Calculations on a (001) thin film of Mo2Fe (≈13-Å-thick layer, film plane {110} in the underlying cubic frame, outermost Mo exchanged for W) with optB86b-vdW yield a density of states within about 0.2 eV of the Fermi energy of 0.902 states/eV per atom, a degree of spin polarisation around EF of 3.36 % and a maximum site-projected spin moment of 2.071 μ_B. Calculations on the (111) surface of L12 Ni3Mn (space group Pm-3m) (thickness t = 6.1 Å) with DFT (PBEsol) yield a density of states within about 0.2 eV of the Fermi energy of 1.331 states/eV per atom, a degree of spin polarisation around EF of -30.45 % and a maximum site-projected spin moment of 3.510 μ_B. Calculations on the (100) surface of AgCu2AuSn2 (space group I4mm) (thickness t = 6.2 Å) with PBE+D3(BJ) yield a density of states within about 0.2 eV of the Fermi energy of 0.322 states/eV per atom. Calculations on the (11-20) surface of CrN (space group P-6m2) (thickness t = 6.7 Å) with r²SCAN+rVV10 yield a density of states within about 0.2 eV of the Fermi energy of 0.889 states/eV per atom. With DFT (r2SCAN), we obtain for the (100) surface of SnBi (space group I-4m2) (9.3 Å film) a density of states within about 0.2 eV of the Fermi energy of 0.457 states/eV per atom. Calculations on the (110) surface of B2 AuMg (space group Pm-3m) (thickness t = 18.4 Å) with DFT-LDA yield a density of states within about 0.2 eV of the Fermi energy of 0.325 states/eV per atom. Calculations on fcc In with DFT (PBE) yield a density of states within about 0.2 eV of the Fermi energy of 0.441 states/eV per atom and a mean Fermi speed of 14.40 10⁵ m/s. With DFT (PBEsol), we obtain for the (010) surface of TaNbAl6 (space group C2/m) (thickness t = 9.6 Å) a density of states within about 0.2 eV of the Fermi energy of 0.443 states/eV per atom. Calculations on IrPtGe2 (space group Pmn21) with r²SCAN+rVV10 yield a density of states within about 0.2 eV of the Fermi energy of 0.137 states/eV per atom. Calculations on the (110) surface of L10 PtZn (thickness t = 10.2 Å) with DFT-LDA (remark: doubtful) yield a density of states within about 0.2 eV of the Fermi energy of 0.325 states/eV per atom. Calculations on the (11-20) surface of WC-type NbN (space group P-6m2) (4.4 Å film) with DFT (PBEsol) yield a density of states within about 0.2 eV of the Fermi energy of 0.893 states/eV per atom. Calculations on RuIrSi4 (space group R-3m) with DFT-LDA yield a density of states within about 0.2 eV of the Fermi energy of 0.407 states/eV per atom. Calculations on the (110) surface of BaFe2S3 (space group Cmcm) (19.8 Å film) with DFT (PBEsol) (remark: doubtful) yield a density of states within about 0.2 eV of the Fermi energy of 0.571 states/eV per atom. Calculations on the (110) surface of α-Cr (thickness t = 4.0 Å) with optB88-vdW (remark: doubtful) yield a density of states within about 0.2 eV of the Fermi energy of 1.316 states/eV per atom. With DFT (r2SCAN), we obtain for FeMoAs2 (space group Pmn21) a density of states within about 0.2 eV of the Fermi energy of 0.462 states/eV per atom, a degree of spin polarisation around EF of -24.16 % and a maximum site-projected spin moment of 2.419 μ_B. Calculations on the (110) surface of MoNiSi (space group F-43m) (thickness t = 5.9 Å) with DFT (PBE) yield a density of states within about 0.2 eV of the Fermi energy of 0.815 states/eV per atom, a degree of spin polarisation around EF of 43.10 % and a maximum site-projected spin moment of 0.785 μ_B. Calculations on TiOCl (space group Pmmn) with DFT-LDA yield a density of states within about 0.2 eV of the Fermi energy of 0.527 states/eV per atom. With DFT (PBEsol), we obtain for the (001) surface of rocksalt LaSb (thickness t = 9.7 Å) (remark: doubtful) a density of states within about 0.2 eV of the Fermi energy of 0.100 states/eV per atom. With DFT (r2SCAN), we obtain for CrB-type CaSi a density of states within about 0.2 eV of the Fermi energy of 0.398 states/eV per atom. With PBE+D3(BJ), we obtain for a sheet of MoReSe4 (space group Pmma) (1 layer) a density of states within about 0.2 eV of the Fermi energy of 0.429 states/eV per atom. With DFT (PBE), we obtain for Hf3C2N (space group Immm) a density of states within about 0.2 eV of the Fermi energy of 0.176 states/eV per atom. Calculations on the (100) surface of TaW (space group P2/m) (thickness t = 6.6 Å) with DFT (PBE) yield a density of states within about 0.2 eV of the Fermi energy of 1.261 states/eV per atom. With DFT (PBE), we obtain for the (001) surface of PtNi2 (space group Immm) (thickness t = 7.7 Å) a density of states within about 0.2 eV of the Fermi energy of 1.658 states/eV per atom, a degree of spin polarisation around EF of -72.79 % and a maximum site-projected spin moment of 0.835 μ_B. With DFT (PBE), we obtain for a (100) thin film of ZrTiSi2 (~7 Å thick, indexed on the ordered crystal's axes, outermost Ti replaced by Ta) (remark: doubtful: the average over energy may be far from the value at the Fermi level itself, and can even change the other way) a density of states within about 0.2 eV of the Fermi energy of 0.638 states/eV per atom.